DFT results

crystal, space group, theory, remark, formation energy [eV/atom], expt.
AlClBr2, P1, r²SCAN+D4, doubtful: it includes the strain energy of another functional's geometry, -1.57, -
ordered Mg0.8Hg0.2O, "I4/m, #87", DFT-HSE06, -, -2.15, -
B3N6NaSr4, "Im-3m, #229", DFT (LDA), -, -1.52, -
CaMgAg, I4mm, DFT-HSE06, -, -0.19, -
In3Ga3As2P4, Pmm2, DFT (LDA), doubtful: it includes the strain energy of another functional's geometry, -0.26, -
ordered TiS0.5Se1.5, "P-1, #2", rev-vdW-DF2, doubtful: it includes the strain energy of another functional's geometry, -1.21, -
beta-divanadium nitride, -, DFT-PBEsol, -, -1.12, formation enthalpy = -264.5 kJ/mol (298 K)
K2TeI6 (potassium hexaiodotellurate), "Fm-3m, #225", DFT-r2SCAN, -, -0.99, -
ordered Sn0.5Si0.125Ge0.375, "Cm, #8", DFT-PBEsol, -, 0.07, -
Al6Cu2Fe3Ru, "I4mm, #107", DFT-PBEsol, -, -0.38, -
AgGa2Zr, "P4/mmm, #123", OFR2, -, -0.41, -
ordered Mg0.5Cd0.25Zn0.25Se0.75S0.25, "Cm, #8", DFT-PBEsol, -, -0.95, -